First-principles data

Task: estimate the PBEsol+D3 result for K6S2Se (I4/mmm, No. 139) (remark: doubtful: it includes the strain energy of another functional's geometry).
Answer: ΔHf -1.14 eV atom⁻¹

Task: estimate the PBEsol result for S4SbSc4 (I4/m, No. 87).
Answer: ΔHf -1.74 eV atom⁻¹

Task: estimate the TPSS result for Al2In2ScZr3 (I4mm, No. 107) (remark: doubtful: it includes the strain energy of another functional's geometry).
Answer: ΔHf -0.42 eV atom⁻¹

Task: estimate the rMS-RPBEl result for Cr6AlGaN2 (Fm-3m).
Answer: ΔHf -0.08 eV atom⁻¹

Q: What does PBEsol give for CdHg3SeTe3 (R3m, No. 160)?
A: The ΔHf is -0.22 eV atom⁻¹.

Task: estimate the r2SCAN result for LaAu3Ge (Cm) (remark: doubtful: it includes the strain energy of another functional's geometry).
Answer: ΔHf -0.62 eV atom⁻¹

Q: What does LDA give for AlBInSb3 (P3m1, No. 156)?
A: The ΔHf is 0.24 eV atom⁻¹.

Q: What does r2SCAN+D3(BJ)-ATM give for baddeleyite-type NbNO (P21/c)?
A: The ΔHf is -2.02 eV atom⁻¹.

Q: What does r2SCAN+SOC give for AgAl2BaSi (I4mm, No. 107)?
A: The ΔHf is -0.34 eV atom⁻¹.

Task: estimate the r2SCAN result for BiF3Fr2H3Rb (Fmm2, No. 42).
Answer: ΔHf -1.40 eV atom⁻¹

Task: estimate the PET-MAD-S 1.6 (machine-learned potential) result for Al2Ga2InN5 (Cm, No. 8).
Answer: ΔHf -0.91 eV atom⁻¹

Q: What does PBEsol give for CuOScTe (P4/nmm, No. 129)?
A: The ΔHf is -1.73 eV atom⁻¹.

Q: What does HSE06 give for AsO5Ta (P4/nmm, No. 129)?
A: The ΔHf is -2.10 eV atom⁻¹.

Task: estimate the r2SCAN+D4 result for BiI6Na2Tl (R3, No. 146) (remark: doubtful: it includes the strain energy of another functional's geometry).
Answer: ΔHf -1.13 eV atom⁻¹

Task: estimate the LDA result for AlAsGa2Sb2 (Imm2, No. 44) (remark: doubtful: it includes the strain energy of another functional's geometry).
Answer: ΔHf -0.21 eV atom⁻¹

Task: estimate the r2SCAN result for LiTl2GaF6 (P-3m1).
Answer: ΔHf -2.59 eV atom⁻¹

Task: estimate the r2SCAN result for Cd7S3Te4 (Imm2).
Answer: ΔHf -0.64 eV atom⁻¹

Task: estimate the PBEsol result for Na3S4Ta (I-42m, No. 121).
Answer: ΔHf -1.09 eV atom⁻¹

Q: What does BEEF-vdW give for Pt8Re (I4/mmm, No. 139)?
A: The ΔHf is -0.03 eV atom⁻¹.

Task: estimate the MACE-MPA-0+D3(BJ) (machine-learned potential) result for As2CsH4Rb (Pm, No. 6).
Answer: ΔHf -0.26 eV atom⁻¹

Q: What does vdW-DF2 give for HfO3Zn (R3c, No. 161)?
A: The ΔHf is -2.96 eV atom⁻¹.

Task: estimate the r2SCAN result for Al2AsSb (P-4m2, No. 115) (4/4 SL).
Answer: ΔHf -0.42 eV atom⁻¹

Task: estimate the optB88-vdW result for BrIK4O (I4mm, No. 107).
Answer: ΔHf -1.82 eV atom⁻¹

Q: What does r2SCAN give for LiZnPS4 (I-4)?
A: The ΔHf is -0.81 eV atom⁻¹.

Q: What does r2SCAN give for Al3Hf2Ti2 (P6/mmm, No. 191)?
A: The ΔHf is -0.33 eV atom⁻¹.

Task: estimate the PBEsol result for BiO8VY2 (I-4m2, No. 119).
Answer: ΔHf -2.48 eV atom⁻¹

Task: estimate the LDA result for AuLa2 (R-3m, No. 166) (remark: doubtful: it includes the strain energy of another functional's geometry).
Answer: ΔHf -0.33 eV atom⁻¹

Q: What does r2SCAN+SOC give for Al2AuYZn (I4mm, No. 107)?
A: The ΔHf is -0.67 eV atom⁻¹.

Q: What does HSE06 give for Br6Cs2MnPb (P-3m1, No. 164)?
A: The ΔHf is -1.54 eV atom⁻¹.

Task: estimate the r2SCAN+SOC result for Rh3ScY2 (P4/mmm, No. 123).
Answer: ΔHf -0.93 eV atom⁻¹

Task: estimate the PBEsol result for AlBa2NbO6 (Fm-3m, No. 225).
Answer: ΔHf -3.06 eV atom⁻¹

Task: estimate the vdW-DF2 result for KHCl2 (R-3m).
Answer: ΔHf -1.47 eV atom⁻¹